Calculated properties

Ru2B3 (P63/mmc) by DFT-PBEsol -> line resistivity at 8 nm linewidth and 300 K (square cross-section) 13.3 uOhm cm
Zr4Zn2O (C2/m) by DFT-PBEsol -> line resistivity at 8 nm linewidth and 300 K (square cross-section) 57.3 uOhm cm
Nb2PdAl3 (P63/mmc) by DFT-PBEsol -> line resistivity at 8 nm linewidth and 300 K (square cross-section) 22.9 uOhm cm
Ba3Pt7B2 (R-3m) by DFT-PBEsol -> line resistivity at 8 nm linewidth and 300 K (square cross-section) 30.1 uOhm cm
ScZrOs2 (Fm-3m) by DFT-PBEsol -> line resistivity at 8 nm linewidth and 300 K (square cross-section) 14.8 uOhm cm
ScNi2Ge (P63/mmc) by DFT-PBEsol -> line resistivity at 8 nm linewidth and 300 K (square cross-section) 19.8 uOhm cm
Hf2ZrC3 (P-3m1) by DFT-PBEsol -> line resistivity at 8 nm linewidth and 300 K (square cross-section) 50.9 uOhm cm
TiN by DFT-PBEsol -> line resistivity at 8 nm linewidth and 300 K (square cross-section) 18.2 uOhm cm
Zr4N5 (C2/m) by DFT-PBEsol -> line resistivity at 8 nm linewidth and 300 K (square cross-section) 63.7 uOhm cm
Sc4TaN5 (Immm) by DFT-PBEsol -> line resistivity at 8 nm linewidth and 300 K (square cross-section) 28.0 uOhm cm
NdPt3B (P4mm) by DFT-PBEsol -> line resistivity at 8 nm linewidth and 300 K (square cross-section) 37.3 uOhm cm
Tm2Zn17 (R-3m) by DFT-PBEsol -> line resistivity at 8 nm linewidth and 300 K (square cross-section) 37.0 uOhm cm
PdSbSe (P213) by DFT-PBEsol -> line resistivity at 8 nm linewidth and 300 K (square cross-section) 77.9 uOhm cm
TiV2C3 (P-3m1) by DFT-PBEsol -> line resistivity at 8 nm linewidth and 300 K (square cross-section) 49.2 uOhm cm
Y5Se4S (R-3m) by DFT-PBEsol -> line resistivity at 8 nm linewidth and 300 K (square cross-section) 47.7 uOhm cm
K3In4Bi4 (C2/m) by DFT-PBEsol -> line resistivity at 8 nm linewidth and 300 K (square cross-section) 151.2 uOhm cm
Ti2CN (R-3m) by DFT-PBEsol -> line resistivity at 8 nm linewidth and 300 K (square cross-section) 23.3 uOhm cm
L12 Ni3Ge (Pm-3m) by DFT-PBEsol -> line resistivity at 8 nm linewidth and 300 K (square cross-section) 68.4 uOhm cm
RbIn2As2 (C2/m) by DFT-PBEsol -> line resistivity at 8 nm linewidth and 300 K (square cross-section) 34.8 uOhm cm
LaIrSi-type BaPtAs by DFT-PBEsol -> line resistivity at 8 nm linewidth and 300 K (square cross-section) 226.4 uOhm cm